Calculated properties

Mo6Ni16Si7 (Fm-3m), (331) surface plane, nonmagnetic calculation by r2SCAN meta-GGA => surface energy 2.46 J/m2